bixbyite In2O3 (No. 206), complex of a vacant In site and W incorporated on the In sublattice, charge 0, on the In site with 6 O at 2.18 Å and the In site with 6 O at 2.13 to 2.23 Å, atom: In with 6 O at 2.09 to 2.45 Å, 3.4 Å from the defect by PBEsol ΔSCF on r2SCAN geometries (remark: such values missed their lab check, which had only other elements) → In 3d BE shift referenced to the same crystallographic site in the pristine host 0.31 eV, In 3d core-level binding energy shift relative to the average over In sites in the perfect crystal 0.32 eV
InGaZnO4 in a low-density amorphous state at 5.53 g/cm³, metal with a share of the trapped electrons at interstitial H (charge -1; with two electrons trapped on metals) by r2SCAN ΔSCF (remark: not checked against measurements; a learned potential made the glass; without the cell's charged background, about 0.2 eV higher per unit of positive charge; some sites may ionize in a larger cell; some sites aren't minima in HSE06; most sites include a lasting rearrangement of the glass; most sites are probably less stable than at charge +1) → In 3d BE shift vs. the defect-free film's In mean (average of 38 In sites) -0.32 eV, minimum In 3d core-level binding-energy shift over 38 In sites (relative to the In mean in the defect-free film) -0.91 eV, E_b(In 3d, highest of 38 In sites) − E_b(In 3d, defect-free film mean) 0.36 eV, mean In 3d core-level binding-energy shift over the 10 sites bonded to 3 O (relative to the In mean in the defect-free film) -0.33 eV, mean In 3d core-level binding-energy shift over the 22 sites bonded to 4 O (relative to the In mean in the defect-free film) -0.34 eV, mean In 3d core-level binding-energy shift over the 5 sites bonded to 5 O (relative to the In mean in the defect-free film) -0.29 eV